Task: estimate the r2SCAN+U shifted to the HSE06 gap result for CrCo3O8 (No. 9).
Answer: n∞ 3.05, high-frequency relative permittivity 9.29, refractive index at 589 nm 2.92, birefringence Δn at long wavelengths 0.358, optical anisotropy Δn (589 nm) 0.639 and energy at which direct absorption first reaches 1 per micrometre 1.73 eV

Task: estimate the r2SCAN result for TlCdNd (No. 194).
Answer: volume 26.8 A^3/atom

Q: What does r2SCAN+U give for CoAg2F6 (No. 14)?
A: The formation energy per atom is -1.62 eV/atom.

Task: estimate the r2SCAN+rVV10 result for NbCs2Br4F2 (No. 12).
Answer: electron band mass 26.00 mₑ

Q: What does r2SCAN give for Sm2BiO2 (I4/mmm)?
A: The unscreened free-electron (Drude) plasma energy is 4.55 eV, the smallest eigenvalue of the unscreened plasma frequency tensor is 0.23 eV, the lowest plasmon frequency is 2.22 eV, the above-plasmon transparency window width is 0.43 eV, the opaque-surface solar absorptance α_sol is 48 % and the visible light transmission (VLT) through a 10 nm film is 95 %.

Q: What does r2SCAN give for MgZn3Al (P21/m)?
A: The Im ε_inter at ħω = 0.5 eV is 90, the Im ε_inter at ħω = 0.75 eV is 78, the Im ε_inter at ħω = 1 eV is 69, the Im ε_inter at ħω = 1.25 eV is 59, the Im ε_inter at ħω = 1.5 eV is 53 and the Im ε_inter at ħω = 2 eV is 40.

Q: What does r2SCAN+rVV10 give for C12H15Cl3NO5P (No. 4)?
A: The shortest C–H bond length is 1.08 angstrom, the shortest C–O bond length is 1.22 angstrom, the shortest C–C bond length is 1.33 angstrom, the shortest C–N bond length is 1.34 angstrom, the shortest P–O bond length is 1.47 angstrom and the shortest C–Cl bond length is 1.77 angstrom.

Task: estimate the r2SCAN+rVV10 result for InY5Te4 (No. 87) (remark: metallic, and in good metals electrons carry most of the heat).
Answer: bulk modulus divided by modulus of rigidity 1.78, longitudinal wave speed cL 4.25 km s⁻¹, vt 2.41 km s⁻¹, Debye sound velocity vD 2.68 km s⁻¹, TD 259 K and lower limit of lattice thermal conductivity 0.53 W m-1 K-1